Simulation summary

formula  space group  case  method  remark  surface energy [J/m2]
CuYOS  R3m, rhombohedral  (11-20) facet, 11.4 Å thin film  WC  doubtful: it includes the strain energy of another functional's geometry  0.96
RuCoSi2  P4/mmm, tetragonal  (110) facet, 6.2 Å thin film  PET-OMat-S (machine-learned potential)  -  1.14
Hf2TaNbC4  P4/mmm, tetragonal  (110) facet, 11.4 Å thin film  RPBE  doubtful: it includes the strain energy of another functional's geometry  1.43
BaCuP  P63/mmc  (11-20) surface, 4.2 Å film  PW91  doubtful: it includes the strain energy of another functional's geometry  0.71